Calculated properties

α-cristobalite SiO2(101) with 4.9 single silanols per nm², band of the Si-O stretch of O bonded to Hf and Si (mixed with the Hf-O stretch of O bonded to Hf and Si; one mode per cell) at the reacting site after the step O-HfI3* + H2S → O-HfI2(SH)* + HI (earlier: HfI4 binds at O-H and loses I as HI), 1.6 nm² cell by GGA-PBEsol (remark: not checked against measurements; the product may have lower forms; rough, from few k-points) → IR band intensity per simulation cell (sum over both field directions parallel to the surface) 190 km/mol